DFT results

With DFT (LDA), we obtain for Ir2Sn (Pnma) (remark: doubtful: it includes the strain energy of another functional's geometry) a formation energy per atom of 0.01 eV atom⁻¹.

Calculations on a (010)-oriented Hf2Ni2AlSb surface (I-42d) (10.5 Å film) with DFT (r2SCAN) (remark: doubtful: the gap is so narrow that the bands may be crossed or inverted) yield a computed smallest direct gap of 0.099 eV.